Computed values

Crystal; Symmetry; System; Method; Result
rhombohedral Y₂ZnSbBr; R-3m; -; DFT (r2SCAN); formation energy -1.26 eV per atom
cubic Ba₄Ru₆O₁₉; I23; -; SCAN; formation energy -1.81 eV per atom
orthorhombic Cs₂SrSiO₄; Pca2₁; -; hybrid DFT (HSE06); theoretical least direct gap 5.24 eV
cubic Mg₂Sn₃Se₅S₃; P2₁3; point defect Cuᵢ; r²SCAN+rVV10; "volume that one added Cu atom takes up 10.0 Å³; change of the cell's net moment with one Cu atom added 0.00 μB"